Ru(0001)-(2×2) with 0.25 ML of O in hcp sites, O atom (bonded to 3 Ru of the surface; one of 2 alike) of reacted O2 (split into 2 × O (on Ru)), surface coverage 0.99 nm⁻² | r2SCAN+rVV10 (remark: other products may be lower) | minimum adsorbate–substrate bond length d(O–Ru) 1.98 Å | longest adsorbate–surface O–Ru bond 2.01 Å | height above the topmost non-hydrogen atom of the adsorbate-free surface 0.2 Å